Si3N4 on polar-face Al0.25Ga0.75N, N atom (bonded to 1 Si at 1.94 Å and 3 Ga at 1.97 to 2.13 Å; 1.9 Å from the defect's centre; 0.6 Å into the Al0.25Ga0.75N from the interface at the N face (000-1) of Al0.25Ga0.75N) at a Si dangling bond (backed by three N) (charge +1; 0.6 Å into the amorphous Si3N4 from the interface at the N face (000-1) of Al0.25Ga0.75N) in a stack by HSE06 (remark: one small model of the interface) → ground-state IAO charge of N -0.89 e